Calculated properties

When the band of the antisymmetric Si-N stretch of N bonded to Hf and two Si (one mode per cell) at the reacting site after the step N-H* + HfBr4 → N-HfBr3* + HBr on β-Si$_3$N$_4$(0001) with 6.0 NH$_2$/nm² and 6.0 NH/nm² (cell area 1.5 nm²) is calculated with rev-vdW-DF2 (remark: such values missed their lab check in r2SCAN+rVV10; the product may have lower forms), the harmonic frequency is 1020 cm^-1.